{"compound": "corundum (aluminum oxide)", "system": "aluminum vacancy defect paired with substitutional fluorine on the oxygen site (Vac_Al–F_O), charge 0, spin 1, about C1 symmetry, nucleus: Al with 6 O at 1.82 to 1.99 Å, 1.93 Å from the atom with the most spin", "method": "PBEsol on HSE06 geometries", "remark": "the isotropic part lacks core polarization", "isotropic component of the aluminum-27 hyperfine interaction [MHz]": -9.05, "axial part b of the aluminum-27 hyperfine interaction (A∥ = A_iso + 2b) [MHz]": 0.48}
{"compound": "aluminum nitride", "system": "hydrogen interstitial paired with an aluminum vacancy defect (H_i–Vac_Al), charge -1, spin 1/2, about Cs symmetry, nucleus: Al with 4 N at 1.87 to 1.93 Å, 1.87 Å from the atom with the most spin, mean of 2 alike", "method": "r2SCAN on HSE06 geometries", "remark": "the isotropic part lacks core polarization", "isotropic component of the aluminum-27 hyperfine interaction [MHz]": -26.3, "axial part b of the aluminum-27 hyperfine interaction (A∥ = A_iso + 2b) [MHz]": 0.65}